DFT results

lone tungsten adatom on a pseudomorphic Ir monolayer film on Cu(111)
functional: r2SCAN+rVV10
remark: not checked against measurements; the search for paths was incomplete; the adatom is metastable, as it's lower once it enters or rearranges the surface; a saddle lies slightly off the traced path; the adatom is partly embedded, or the surface buckles under it; the added element's arrangement is assumed
lowest hopping diffusion barrier: 0.469 eV
E_a for exchange with a surface atom: 0.636 eV

BN (F-43m), interstitial Si
functional: HSE06
remark: a lower state may be missing; the guest may have taken a host atom's site; the host's gap may be too narrow; this method missed its lab check
(4+/2+) defect level above the top of the valence band: 1.54 eV
(4+/2+) defect level below the bottom of the conduction band: 4.25 eV
(2+/+) defect level above the top of the valence band: 2.52 eV
(2+/+) defect level below the bottom of the conduction band: 3.27 eV
(+/0) defect level above the top of the valence band: 3.14 eV
(+/0) defect level below the bottom of the conduction band: 2.65 eV

h-BN-like AlN with 6.25% Si and 2.08% compensating vacancies on the cation sublattice, constrained to be planar, in-plane lattice fixed to that of wurtzite (0001) at +2% biaxial strain, one Al44Si3N48 special quasirandom structure
functional: r2SCAN+rVV10
effective coordination number of Al: 4.0
mean bond length at Al sites: 1.871 Å
effective coordination number of Si: 3.7
mean bond length at Si sites: 1.750 Å
effective coordination number of N: 3.9
mean bond length at N sites: 1.861 Å

Pd2Si (P-62m), structure type Fe2P, shear plane (01-10), shear direction [0001], other σ_ij = 0
functional: r2SCAN
remark: past the first instability in r2SCAN
true stress in shear at 10.5% strain: 9.88 GPa
true stress in shear at 14% strain: 12.2 GPa
true stress in shear at 15.8% strain: 12.8 GPa
true stress in shear at 16.7% strain: 12.9 GPa
true stress in shear at 17.5% strain: 12.8 GPa
true stress in shear at 17.9% strain: 11.5 GPa